Crystal  Symmetry  System  Theory  Remark  Result
BSG (Si30B8O72, B:Si = 4:15)  -  reaction Si-O + NH3 → Si-NH2 + H-O of one molecule with one Si-O bond, at one 1.62 Å bond picked for a low transition state, with the attacked Si bonded to 4 O, and the leaving O to 1 B and 1 Si at an angle of 126° to the bond  PBE0-D3(BJ) on r2SCAN+rVV10 geometries  the glass is a bond-switching model; the highest of 2 saddles; a higher saddle may lie on the way  computed gap of the cell at Γ (at the transition state) 7.66 eV
amorphous oxide of In and Ga in the atomic ratio 3:1  -  nearest metal to an H on metal at an O vacancy holding one H (charge +1)  HSE06 ΔSCF on r2SCAN geometries  not checked against measurements; a learned potential made the glass; some sites aren't minima in HSE06; some sites include a lasting rearrangement of the glass  scatter (1σ) of the core-level Ga 2p binding-energy shift (over 10 sites where that is Ga) 0.22 eV
TaF5 on clean monoclinic HfO2(-111)  -  coverage 0.76 per nm², intact  r2SCAN+rVV10  at best metastable, as a reacted form is lower in r2SCAN+rVV10  net Bader charge on the adsorbate -0.27 e; vacuum level shift on adsorption 0.66 eV
amorphous In-Ga-Zn oxide (In:Ga:Zn = 1:3:6)  -  O atom (neighbours Ga at 1.82 Å (which has 4 O), Ga at 1.83 Å (3 O), Zn at 2.08 Å (4 O); 2.69 Å from the defect) at an O vacancy holding one H (charge +1; as H on metal; the missing O was bonded to 2 Ga and 1 Zn; nearest metals Ga at 1.8 Å, Ga at 1.8 Å, Zn at 2.6 Å, Zn at 3.2 Å and Ga at 3.4 Å)  r2SCAN  such values missed their lab check; a learned potential made the glass  quadrupole coupling C_Q of ¹⁷O 5.90 MHz; field-gradient asymmetry η 0.57
bare Si(111), with adatoms and rest atoms (2×2)  -  Cl atom (bonded to Si of the surface) of reacted MoO2Cl2 (split into ClMoO2 (on Si) and Cl (on Si)), coverage 0.65 per nm²  r2SCAN ΔSCF on r2SCAN+rVV10 geometries  its lab check passed, but had no case like this; the real surface's full reconstruction is left out; other products may be lower; less sure, as electrons probably drifted into a level that the hole pulls down  core-level Cl 2p3/2 binding energy (from the vacuum level of the adsorbate-free surface, calibrated to one measured line) 203.86 eV
a-SiO2 surface at a free OH coverage of 1.4 per nm²  -  one impact of a neutral 50 eV Ar atom, incident at 75° from the normal, on a line that passes 1.09 Å from O 0.7 Å below the top and 0.87 Å from Si 1.7 Å below the top, slab at 0 K, at the moment of the greatest force on the projectile  RPBE on r2SCAN geometries  not checked against measurements; one trajectory, not a mean; a learned potential made the glass  potential energy (relative to the slab at rest and the projectile far away) 19.88 eV
the reaction COH* → CO* + H* on Si/Ti-terminated C54-TiSi2(131) (axes a < b < c)  -  -  rev-vdW-DF2  not checked against measurements  reaction energy (each species adsorbed separately) -0.87 eV
an O vacancy with added S near the interface of amorphous Al2O3 on amorphous In3GaZn2O8  -  0.4 Å into the amorphous Al2O3 from interface 1  HSE06  one site in one model; shallow levels aren't counted; the passivant doesn't stay bonded at the defect; a more oxidized form may be more stable; its depth differs with its charge  stable charge with the Fermi level at the VBM of amorphous In3GaZn2O8 6 e
beta-Ga2O3  C2/m  Ca on Ga's site, on the Ga site with 6 O neighbours at a mean 2.00 Å, net spin 2 μB at charge +1 and 1 μB at charge 0, in a metastable form at charge 0  HSE06  such energies were too low in their lab check  vertical emission energy if radiative (electron capture at charge +1) 2.52 eV
clean (110) surface of GaAs  -  C atom (bonded to H, 2 C and Mg; one of 7 alike) of intact adsorbed MgCp2, coverage 0.74 per nm²  r2SCAN+rVV10  partly dissociated, with a bond stretched by over 18%  bond length C-H 1.08 Å; shortest bond length C-C 1.41 Å; longest bond length C-C 1.42 Å; bond length C-Mg 2.35 Å; height above the adsorbate-free surface's top heavy atom 2.3 Å
transition structure for formation of IrH(CO)3 and SiCl(CH3)3 via gas-phase ligand exchange of IrCl(CO)3 with SiH(CH3)3  -  singlet path, step 1 of 2  ωB97X-D3(BJ)  -  magnitude of the imaginary frequency 128 cm-1; Ir-Si distance (additional bond between the two reactants) 2.78 Å; Ir-Si Mayer bond order (additional bond between the two reactants) 0.22; total Hirshfeld charge on the first reactant's atoms -0.06 e
tetragonal barium titanium oxide  -  vanadium substituting for barium  DD-RSH-CAM  the perfect host is probably unstable at 0 K; this method missed its lab check  highest stable charge 3 e; lowest stable charge 0.00 e
bimolecular gas-phase insertion step SiHCl + RhCl3 → Rh(SiHCl2)Cl2  -  -  transition-state theory with Eckart tunneling on PBE0-D3(BJ)//ωB97X-D3(BJ)  the same calculation in ωB97M-V missed its lab check on rates; in ωB97M-V at 300 °C it's limited by collisions, so only an upper bound; a ground state's spin is unsure; overstated, as the saddle lies below the reactants; may be far slower at low pressure  log10 of the rate constant in cm³ molecule⁻¹ s⁻¹ (100 °C, high-pressure limit) -9.5; log10 of the rate constant in cm³ molecule⁻¹ s⁻¹ (200 °C, high-pressure limit) -9.5; log10 of the rate constant in cm³ molecule⁻¹ s⁻¹ (300 °C, high-pressure limit) -9.4; log10 of the rate constant in cm³ molecule⁻¹ s⁻¹ (400 °C, high-pressure limit) -9.4
decomposition of adsorbed SiBr2Cl to adsorbed SiBr2 and adsorbed Cl on silicon-terminated HfSi(210) (indexed with b < c < a)  -  -  rev-vdW-DF2  not checked against measurements  reaction energy (each species adsorbed separately) -0.39 eV
ordered Ga0.125Al0.875N  No. 8  potassium substituting for gallium, an ordered alloy  DD-RSH-CAM  -  distance from the K atom to its nearest neighbour, N (charge +2) 2.32 Å; displacement of the K atom from the lattice site (charge +2) 0.02 Å; distance from the K atom to its nearest neighbour, N (charge +1) 2.31 Å; displacement of the K atom from the lattice site (charge +1) 0.10 Å; distance from the K atom to its nearest neighbour, N (charge 0) 2.29 Å; displacement of the K atom from the lattice site (charge 0) 0.17 Å
SiH3Cl* dissociation to SiH2Cl* + H* on the Ru/Si termination of CsCl-type RuSi(110), Cl-precovered at 7.2 nm⁻²  -  0.97 nm² cell  rev-vdW-DF2  not checked against measurements; the layer rearranges into a higher form than its reference, and a lower one may exist  reaction energy (each species adsorbed separately) 0.00 eV